First-principles data

HISS+SOC predicts that the (110) facet of Mg₂RhAu (No. 123) (11.4 Å thick film) has a DOS near E_F (about ±0.2 eV) of 0.278 states/eV per atom.
mBEEF gives the (101̄0) facet of MgSc₂B₆ (No. 191) (14.0 Å thick film) a DOS near E_F (about ±0.2 eV) of 0.211 states/eV per atom.
r2SCAN predicts that Fe5PtPdNi3 (P4mm) has a DOS near E_F (about ±0.2 eV) of 0.631 states/eV per atom, a spin polarization P close to the Fermi level of -54.21 % and a largest single-site spin moment (m_max) of 3.079 Bohr magnetons.
HSEsol predicts that the (100) surface of Ni6SnTeSe (I4mm) (5.6 Å film) (remark: doubtful: the cells may differ in a second way, such as a distortion that only some of them made, so their differences needn't come from the stated change) has a DOS near E_F (about ±0.2 eV) of 0.308 states/eV per atom.
r2SCAN+D3(BJ) predicts that the (100) facet of Zr₂Te (No. 12) (22.8 Å thick film) has a DOS near E_F (about ±0.2 eV) of 0.838 states/eV per atom.
HSE03 predicts that the (112̄0) facet of Hf₃RhS₆ (No. 148) (12.1 Å thick film) has a DOS near E_F (about ±0.2 eV) of 0.234 states/eV per atom.
HISS+SOC predicts that Zr2PtGe (P21/m) has a DOS near E_F (about ±0.2 eV) of 0.485 states/eV per atom.
TASK predicts that the (001) facet of TeSe (No. 19) (11.0 Å thick film) (remark: doubtful) has a DOS near E_F (about ±0.2 eV) of 0.233 states/eV per atom.
v2-sregTM gives the (001) facet of Nb₂Al₃ (No. 12) (14.3 Å thick film) a DOS near E_F (about ±0.2 eV) of 0.732 states/eV per atom.
HSE06 gives YSc₄ (No. 87) a DOS near E_F (about ±0.2 eV) of 1.449 states/eV per atom.
PBEsol+SOC gives the (010) facet of GdRu₂B₂ (No. 70) (8.9 Å thick film) a DOS near E_F (about ±0.2 eV) of 0.598 states/eV per atom, a largest single-site spin moment (m_max) of 6.739 Bohr magnetons and a maximum on-site orbital magnetic moment (absolute value) of 0.078 Bohr magnetons.
HSE06 predicts that the (110) surface of LiCu2Si (Fm-3m) (4.0 Å film) (remark: doubtful) has a DOS near E_F (about ±0.2 eV) of 0.206 states/eV per atom.
r2SCAN+SOC predicts that the (101̄0) facet of TaMoSi (No. 189) (11.9 Å thick film) has a DOS near E_F (about ±0.2 eV) of 0.497 states/eV per atom.
PBEsol gives the (001) surface of Ti3CuGa3 (C2/m) (13.4 Å film) a DOS near E_F (about ±0.2 eV) of 0.765 states/eV per atom.
optB88-vdW gives a (100) slab of Rb₃NiO₂ (roughly 9 angstroms thick) a DOS near E_F (about ±0.2 eV) of 0.925 states/eV per atom, a spin polarization P close to the Fermi level of -90.78 % and a largest single-site spin moment (m_max) of 0.802 Bohr magnetons.
r2SCAN+rVV10 gives MgSc2Fe (P4/mmm) a DOS near E_F (about ±0.2 eV) of 0.325 states/eV per atom.
r2SCAN predicts that the (100) facet of LaAuN (No. 129) (9.1 Å thick film) has a DOS near E_F (about ±0.2 eV) of 0.213 states/eV per atom.
r2SCAN gives the (10-10) surface of ThNiAl (P-62m) (6.0 Å film) a DOS near E_F (about ±0.2 eV) of 0.767 states/eV per atom.
WC predicts that TaNb₆Mo₂ (No. 12) has a DOS near E_F (about ±0.2 eV) of 1.075 states/eV per atom.
LDA predicts that the (100) surface of SrCoNiP2 (I-4m2) (7.6 Å film) has a DOS near E_F (about ±0.2 eV) of 0.571 states/eV per atom and a largest single-site spin moment (m_max) of 0.000 Bohr magnetons.
PBEsol predicts that ordered CdS₀.₂₅Se₀.₇₅ (No. 12) has a DOS near E_F (about ±0.2 eV) of 0.259 states/eV per atom.
PBEsol predicts that MgScPd₄Sn₂ (No. 166) has a DOS near E_F (about ±0.2 eV) of 0.433 states/eV per atom, a Hill shear modulus of 39.41 GPa, a VRH-averaged elastic modulus E of 107.7 GPa, a second-order elastic constant C11 of 207.1 GPa, a second-order elastic constant C12 of 106.7 GPa and a second-order elastic constant C13 of 89.52 GPa.
HSE06 predicts that ordered LaAs₀.₅Sb₀.₅ (No. 194) has a DOS near E_F (about ±0.2 eV) of 0.076 states/eV per atom.
HSE06 gives a (010) slab of FeCo₅ (approximately 10 Å thick, with Pt on the outermost Co sites) a DOS near E_F (about ±0.2 eV) of 0.325 states/eV per atom, a spin polarization P close to the Fermi level of -24.42 % and a largest single-site spin moment (m_max) of 3.378 Bohr magnetons.
TM predicts that the (111) facet of ordered W₀.₅Mo₀.₅ (No. 227) (3.6 Å thick film) has a DOS near E_F (about ±0.2 eV) of 2.047 states/eV per atom.
r2SCAN gives the (101̄1) facet of Y₄Rh₂Au (No. 166) (4.1 Å thick film) (remark: doubtful) a DOS near E_F (about ±0.2 eV) of 1.007 states/eV per atom.
HSE06 predicts that the (110) facet of TiV₂Ru (No. 216) (4.2 Å thick film) has a DOS near E_F (about ±0.2 eV) of 0.637 states/eV per atom.
PBEsol predicts that Mg₄PtPdGe₂ (No. 187) has a DOS near E_F (about ±0.2 eV) of 0.243 states/eV per atom, a Hill shear modulus of 49.25 GPa, a VRH-averaged elastic modulus E of 125.0 GPa, a second-order elastic constant C11 of 184.2 GPa, a second-order elastic constant C12 of 95.73 GPa and a second-order elastic constant C13 of 31.57 GPa.
r2SCAN predicts that the (112̄0) facet of PtCuAl₃ (No. 156) (8.4 Å thick film) has a DOS near E_F (about ±0.2 eV) of 0.263 states/eV per atom.
PBEsol gives the (110) facet of ordered NbW₀.₈Mo₀.₂ (No. 123) (4.5 Å thick film) (remark: doubtful) a DOS near E_F (about ±0.2 eV) of 1.488 states/eV per atom.
r2SCAN predicts that the (101) facet of ThCr2Si2-type BaRh₂As₂ (No. 139) (7.7 Å thick film) has a DOS near E_F (about ±0.2 eV) of 0.281 states/eV per atom.
HSE06 predicts that the (100) facet of MnAu₃ (No. 139) (4.0 Å thick film) has a DOS near E_F (about ±0.2 eV) of 0.307 states/eV per atom, a spin polarization P close to the Fermi level of -2.33 % and a largest single-site spin moment (m_max) of 4.591 Bohr magnetons.